* ZrPtZnIn, (110) film, about 9 Å thick, with Sn for the outermost In: r²SCAN (remark: doubtful) work function 4.15 eV
* AgCu4 (I4/mmm), (110) surface, 3.8 Å film: GAM work function 4.43 eV
* Al5NiCo4 (P4/mmm), (110)-oriented surface, 6.0 Å thick: r²SCAN work function 4.87 eV
* VO (P4/nmm), (100) surface, 7.0 Å film: HSE06 work function 3.48 eV
* Ti2ZrHfN4 (R-3m), (11-20)-oriented surface, 7.8 Å thick: TM work function 3.23 eV
* Hf2Sb (I4/mmm), (001)-oriented surface, 9.4 Å thick: LDA work function 4.29 eV
* AgIr3Sc4 (R-3m), (11-20)-oriented surface, 4.6 Å thick: r²SCAN work function 3.67 eV
* Sr6Sb3O2, slab model of the (101) surface, film thickness ~15 Å, plane indexed on the ordered lattice, N replacing the outermost O atoms: HSEsol work function 3.59 eV
* WSnS2Se2 (Cm), sheet, 2 layers: rVV10 (remark: doubtful) work function 5.74 eV
* Pt2Ir2La2P3 (I-4m2), (100)-oriented surface, 4.1 Å thick: r²SCAN work function 4.11 eV
* Sc3Hf2ZrN6 (C2/m), (010) surface, 14.3 Å film: TM work function 2.87 eV
* AlCoVTi, slab model of the (110) surface, ~8 Å thick, outermost Al replaced by Mg: r²SCAN (remark: doubtful) work function 3.41 eV
* Mo4NbTa2Ti (R-3m), (11-20)-oriented surface, 4.5 Å thick: HSE12 work function 4.64 eV
* Hf2CSb (R-3m), (11-20) surface, 8.5 Å film: SOGGA work function 4.06 eV
* NiRuMo (P21/m), (010)-oriented surface, 10.6 Å thick: r²SCAN work function 4.82 eV
* Al4Ni2PtCo (P4mm), (110)-oriented surface, 4.1 Å thick: PBEsol work function 4.86 eV